DFT results

| Formula | Space group | Case | Theory | Remark | Result |
|---|---|---|---|---|---|
| orthorhombic RhSi | Pnma | argon hopping between interstitial positions, at rest Ar takes a site of Si and pushes that atom out, in the slowest direction, along [100] | RPBE + harmonic transition-state theory on rescaled r2SCAN geometries and vibrations | not checked against measurements; the small cell strains the interstitial, raising its energy; the small cell strains the saddle, raising its energy; one saddle of the network is mostly a move of host atoms, with an assumed prefactor; a lower path may have been missed; most of the impurity would be trapped at vacancies, so a measured diffusivity would be lower | log₁₀[D(100 °C)/(m² s⁻¹)] -27.1; log₁₀[D(400 °C)/(m² s⁻¹)] -17.7; log₁₀[D(800 °C)/(m² s⁻¹)] -13.4; apparent activation energy of the diffusion coefficient at 400 °C 1.55 eV; base-10 logarithm of the Arrhenius prefactor for diffusion in m²/s at 400 °C -6.1 |
| one additional F atom incorporated in an amorphous Ti<sub>42</sub>Si<sub>8</sub>N<sub>50</sub> matrix | - | mean over cells, no tunneling | PBEsol + harmonic transition-state theory on rescaled r2SCAN geometries and vibrations | not checked against measurements; a most stable site has a host atom moved to another place, and a lower one may have been missed; mostly host atoms move at a saddle, so the prefactor is poor; for H in metallic glasses such barriers are mostly above the measured ones; a learned potential made the glass; may be off by several orders of magnitude | diffusion coefficient at 25 °C as log₁₀(D/(m²/s)) -51.8; diffusion coefficient at 100 °C as log₁₀(D/(m²/s)) -42.8; diffusion coefficient at 400 °C as log₁₀(D/(m²/s)) -26.8 |